DFT results

Q: What does DFT (PBEsol) give for the Li$_\text{Ga}$ defect in gallium nitride (charge-neutral, N↑ − N↓ = 2) (remark: from a small supercell, whose images affect the defect strongly)?
A: The distance from Li to N (the 2 nearest N) is 2.04 Å, the distance from Li to N (the 3rd nearest N) is 2.05 Å and the distance from Li to N (the 4th nearest N) is 2.06 Å.